[PW91] LiCuPbN2 (P-4m2) (remark: doubtful): density of states N(E) averaged over approximately EF ± 0.2 eV = 0.161 states/eV per atom
[DFT (LDA)] Li2PtOsO6 (R-3, no. 148), under biaxial strain of -3% in the (0001) plane: density of states N(E) averaged over approximately EF ± 0.2 eV = 0.405 states/eV per atom
[DFT (PBEsol)] Fe2NiSi (F-43m): density of states N(E) averaged over approximately EF ± 0.2 eV = 0.992 states/eV per atom, average electron speed at the Fermi level = 2.784 10⁵ m/s, DOS spin polarization near EF = -49.99 %, maximum local spin moment = 2.475 μ_B
[DFT (PBEsol)] Zr4CSb4 (I4/mmm, no. 139): density of states N(E) averaged over approximately EF ± 0.2 eV = 0.849 states/eV per atom
[DFT (PBE)] fluorite-type CoSi2 (Fm-3m), +0.8% biaxial strain in the (001) plane: density of states N(E) averaged over approximately EF ± 0.2 eV = 0.342 states/eV per atom, average electron speed at the Fermi level = 7.438 10⁵ m/s
[DFT (PBE)] CoPdNi2Ge4 (Pm): density of states N(E) averaged over approximately EF ± 0.2 eV = 0.353 states/eV per atom
[DFT (PBEsol)] AlTa (P3m1, no. 156), using the AlW cell parameters: density of states N(E) averaged over approximately EF ± 0.2 eV = 0.717 states/eV per atom
[DFT (PBEsol)] TiNbO4 (Cmmm, no. 65), under 4 GPa pressure: density of states N(E) averaged over approximately EF ± 0.2 eV = 0.554 states/eV per atom
[LDA (VWN)] FeCo2Ni (Pmm2): density of states N(E) averaged over approximately EF ± 0.2 eV = 1.063 states/eV per atom, average electron speed at the Fermi level = 2.378 10⁵ m/s, DOS spin polarization near EF = -43.19 %, maximum local spin moment = 2.310 μ_B
[rev-vdW-DF2] FeS (P4/nmm): density of states N(E) averaged over approximately EF ± 0.2 eV = 0.527 states/eV per atom, average electron speed at the Fermi level = 3.087 10⁵ m/s, intraband plasma frequency ωp (isotropic average) = 3.062 eV, in-plane Drude plasma frequency = 3.682 eV, ħω_p,c = 1.006 eV, ρ0λ averaged over transport directions = 19.17 10⁻¹⁶ Ω m²
[DFT (r2SCAN)] GeSb2Te4 (R-3m), +2.4% biaxial strain in the (0001) plane: density of states N(E) averaged over approximately EF ± 0.2 eV = 0.407 states/eV per atom
[optB86b-vdW] hcp Ru (P63/mmc): density of states N(E) averaged over approximately EF ± 0.2 eV = 0.820 states/eV per atom, average electron speed at the Fermi level = 6.430 10⁵ m/s, GH = 207.6 GPa, Hill-averaged Young's modulus = 516.2 GPa, second-order elastic constant C11 = 602.9 GPa, second-order elastic constant C12 = 193.9 GPa [expt.: shear modulus 175 GPa (298 K), Young's modulus 432 GPa (hcp), C11 562.6 GPa (hcp, single crystal, 298 K), C12 187.8 GPa (hcp)]
[WC] Heusler Rh2CuSn (Fm-3m, no. 225), +3.6% biaxial strain in (001), no Poisson relaxation: density of states N(E) averaged over approximately EF ± 0.2 eV = 0.429 states/eV per atom, average electron speed at the Fermi level = 4.788 10⁵ m/s
[DFT (r2SCAN)] RbSe4I (F-43m, no. 216): density of states N(E) averaged over approximately EF ± 0.2 eV = 1.648 states/eV per atom
[DFT (PBEsol)] Ir2GeSi2 (I4/mmm), +2.25% biaxial strain in the (001) plane, other dimensions held: density of states N(E) averaged over approximately EF ± 0.2 eV = 0.433 states/eV per atom, energy difference ΔE with respect to the unstrained lattice = 19.85 meV per atom, avg. in-plane stress (+ = tension) = 8.623 GPa
[WC] Zr2Fe4SnC (P4/mmm, no. 123), using the Ti2Fe4SnC cell parameters (remark: doubtful): density of states N(E) averaged over approximately EF ± 0.2 eV = 0.309 states/eV per atom
[DFT (PBEsol)] Ti3VO6 (R3, no. 146), uniaxial strain ∥ [11-20]: +0.75% (remark: doubtful): density of states N(E) averaged over approximately EF ± 0.2 eV = 0.275 states/eV per atom
[DFT (PBEsol)] Zr4PtZn (C2/m, no. 12), +3% strain along [100], no Poisson relaxation: density of states N(E) averaged over approximately EF ± 0.2 eV = 0.721 states/eV per atom, energy difference ΔE with respect to the unstrained lattice = 8.357 meV per atom, uniaxial normal stress (compression negative) = 4.506 GPa
[rev-vdW-DF2] CdSnO2 (P4/nmm, no. 129), using the MgSnO2 cell parameters: density of states N(E) averaged over approximately EF ± 0.2 eV = 0.184 states/eV per atom
[DFT (PBE)] Hg2STe (R-3m), at 3 GPa: density of states N(E) averaged over approximately EF ± 0.2 eV = 0.502 states/eV per atom, average electron speed at the Fermi level = 6.216 10⁵ m/s
[DFT (PBEsol)] HfTiNbN3 (Imm2, no. 44), shear strain of +1.5% between the [010] and [100] directions: density of states N(E) averaged over approximately EF ± 0.2 eV = 0.363 states/eV per atom, energy difference ΔE with respect to the unstrained lattice = 0.984 meV per atom, τ = 1.985 GPa
[DFT (PBEsol)] ZrTiMo2Si4 (Pmm2, no. 25), uniaxial strain ∥ [001]: +1%: density of states N(E) averaged over approximately EF ± 0.2 eV = 0.616 states/eV per atom
[DFT (PBE)] Co3Pt2Ni3 (P4mm, no. 99): density of states N(E) averaged over approximately EF ± 0.2 eV = 1.132 states/eV per atom, DOS spin polarization near EF = -59.34 %, maximum local spin moment = 1.812 μ_B
[DFT (PBE)] WMoN2 (Pmm2, no. 25): density of states N(E) averaged over approximately EF ± 0.2 eV = 0.534 states/eV per atom, average electron speed at the Fermi level = 5.339 10⁵ m/s, GH = 134.0 GPa, Hill-averaged Young's modulus = 357.1 GPa, VRH Poisson's ratio = 0.332, polycrystalline longitudinal sound velocity = 6.559 km s⁻¹
[DFT (PBE)] MnFe2Pd3 (P4/mmm, no. 123), using the MnFe2Ni3 cell parameters: density of states N(E) averaged over approximately EF ± 0.2 eV = 0.946 states/eV per atom, DOS spin polarization near EF = 23.78 %, maximum local spin moment = 2.631 μ_B
[rSCAN] Ti2NbN3 (P-3m1, no. 164), +2.4% biaxial strain in (0001), no Poisson relaxation: density of states N(E) averaged over approximately EF ± 0.2 eV = 0.498 states/eV per atom
[DFT (PBEsol)] FePtNi6 (Pmm2, no. 25), under biaxial strain of +2% in the (010) plane: density of states N(E) averaged over approximately EF ± 0.2 eV = 1.289 states/eV per atom, DOS spin polarization near EF = -70.45 %, maximum local spin moment = 2.903 μ_B, energy difference ΔE with respect to the unstrained lattice = 9.986 meV per atom, avg. in-plane stress (+ = tension) = 7.321 GPa
[DFT (PBEsol)] Pt2InSb (Pmn21): density of states N(E) averaged over approximately EF ± 0.2 eV = 0.285 states/eV per atom
[DFT (LDA)] ZrSi3C2Ge2 (P3m1, no. 156): density of states N(E) averaged over approximately EF ± 0.2 eV = 0.337 states/eV per atom
[DFT (PBEsol)] MoNbCo4 (F-43m, no. 216): density of states N(E) averaged over approximately EF ± 0.2 eV = 1.805 states/eV per atom
[DFT (PBEsol)] AgCuZn2 (P4/mmm), +4.5% uniaxial strain along [110], other dimensions held: density of states N(E) averaged over approximately EF ± 0.2 eV = 0.249 states/eV per atom, average electron speed at the Fermi level = 11.97 10⁵ m/s, energy difference ΔE with respect to the unstrained lattice = 16.41 meV per atom, uniaxial normal stress (compression negative) = 8.569 GPa
[DFT (PBE)] TaNb3N4 (Pmm2, no. 25), -3% biaxial strain in (001), no Poisson relaxation: density of states N(E) averaged over approximately EF ± 0.2 eV = 0.189 states/eV per atom, avg. in-plane stress (+ = tension) = -26.77 GPa